DFT results

Task: estimate the MACE-MPA-0 (machine-learned potential) result for CoPtGeSi (space group Pmn21).
Answer: shear modulus (Hill average) 70.07 GPa, Young's modulus (Hill average) 183.9 GPa, Poisson's ratio (Hill average) 0.312, longitudinal speed of sound in a polycrystal 4.992 km/s, transverse speed of sound in a polycrystal 2.607 km/s and elastic Debye temperature 357.9 K

Q: What does DFT-PBEsol give for ordered W₀.₅Mo₀.₅O₃ (space group I4/mmm, #139) (-0.75% biaxial strain in the (100) plane)?
A: The calculated band gap is 0.22 eV.

Q: What does DFT-r2SCAN give for ordered Ta₀.₂₅Nb₀.₇₅As₀.₅P₀.₅ (space group Pmm2, #25)?
A: The lowest optical phonon at the zone centre (negative if imaginary) is 77.41 cm⁻¹.

Q: What does DFT-PBE give for Cd₂ZnSSe₂ (space group I4̄m2, #119) (remark: without LO-TO splitting)?
A: The top optical phonon is 256 cm-1.

Q: What does DFT-r2SCAN give for manganese disulphide (MnS₂) (space group Pa3̄, #205) (no spin) (remark: doubtful: the average over energy may be far from the value at the Fermi level itself, and can even change the other way)?
A: The density of states within about 0.4 eV of the Fermi level is 1.369 states/eV per atom.

Task: estimate the revPBE result for layered lithium nickel dioxide (space group R3̄m, #166) (remark: doubtful: the average over energy may be far from the value at the Fermi level itself, and can even change the other way).
Answer: density of states within about 0.2 eV of the Fermi level 0.611 states/eV per atom

Task: estimate the DFT-PBE result for alpha-BiB3O6 (space group C2) (+0.75% biaxial strain in the (100) plane).
Answer: strain normal to the (100) plane -0.438 %

Task: estimate the MACE-MPA-0 (machine-learned potential) result for PbZnSeTe (space group R3m).
Answer: volume 30.7 Å³/atom